At the ωB97M-V//r2SCAN+rVV10 level, the ligand transfer Cl* + Hacac → acac* + HCl, which hands acac to a top Ga atom (originally bonded to 3 N and 2 Cl) on GaN(0001) at θ(Cl) = 0.75 ML with respect to top-layer Ga (1.05 nm² cell) (remark: not checked against measurements; includes a rearrangement after desorption; other bonds change too; the polar slab has an unscreened field) shows a desorption energy (E_des) of the gas-phase product of -0.31 eV.
According to r2SCAN+rVV10, the etch step (*Si)SiCl3 + *Ge-Cl → *Si-*Ge + SiCl4(g), where the two that stay were already bonded before the step (SiCl4 leaving, with a neighbour's Cl; once the site has reacted with 2 Cl2) on (2×1)-reconstructed Si0.5Ge0.5(100) surface with each dimer atom terminated by one chlorine atom (at the Si that starts bonded to Cl at 2.05, Cl at 2.05, Cl at 2.06 and Si at 2.46 Å, whose 2.46 Å bond breaks, 1.22 nm² cell) (remark: this method missed its lab check on desorption; includes a rearrangement after desorption; includes the strain of a crowded layer; may include the relief of strain in an etched pit; one random arrangement of the alloy) has a desorption energy of the gas-phase product of -0.23 eV.
At the RPBE//r2SCAN+rVV10 level, the etch step *Sn + *OH + HBr(g) → *Sn-Br + H2O(g) (HBr turning OH into H2O; once the site has reacted with 1 HBr) on clean (110) face of SnO2 in the tetragonal rutile structure (1.29 nm² cell) (remark: not checked against measurements; a better way to the gas may need less; sensitive to the slab's thickness) shows a desorption energy of the gas-phase product of 1.35 eV.
According to rev-vdW-DF2//r2SCAN+rVV10, the etch step (*Si)SiCl3 + Br(g) → *Si• + SiBrCl3(g) (Br• breaking the last Si-Si back bond; once the site has reacted with 2 Cl2) on Si(100)-(2×1), with one Cl on each dimer atom (1.18 nm² cell) (remark: not checked against measurements; includes the strain of a crowded layer; its electronic state is in doubt) has a desorption energy (E_des) of the gas-phase product of 0.31 eV.
At the rev-vdW-DF2//r2SCAN+rVV10 level, the etch step *In + *PH2 + HF(g) → *In-F + PH3(g) (HF turning PH2 into PH3; once the site has reacted with 2 HF) on pristine InP(110) (1.47 nm² cell) (remark: not checked against measurements; a better way to the gas may need less) shows a desorption energy of the gas-phase product of 1.06 eV.
According to ωB97M-V//r2SCAN+rVV10, the reaction O-Ta(NMe2)4* + H2O → O-Ta(NMe2)3(OH)* + HNMe2 (co-reactant's ligand exchange; following O-H* + Ta(NMe2)5 → O-Ta(NMe2)4* + HNMe2; the grafted Ta is bonded to one O and one OH of the surface) on hydroxylated monoclinic HfO2(-111) with 2.3 terminal and 2.3 bridging OH/nm² (1.31 nm² cell) (remark: not checked against measurements; includes a rearrangement after desorption) has an E_des of the gaseous product of -0.70 eV.
According to rev-vdW-DF2//r2SCAN+rVV10, the ligand transfer F* + BBr3 → Br* + BFBr2, which hands Br to a top In atom (originally bonded to 6 F) on InF3(01-12) facet (1.17 nm² cell) (remark: not checked against measurements; includes a rearrangement after desorption) has a desorption energy (E_des) of the gas-phase product of -0.03 eV.
At the r2SCAN+rVV10 level, the etch step (*O)2SiF2 + HF(g) + H2O(g) → (*O)SiF3 + *OH + H2O(g) (HF breaking the Si-O back bond, with H2O as the proton's relay; once the site has reacted with 1 HF) on α-quartz SiO2(10-10) with 7.6 vicinal silanols per nm² (1.31 nm² cell) (remark: not checked against measurements; a better way to the gas may need less) shows a desorption energy of the gas-phase product of 0.09 eV.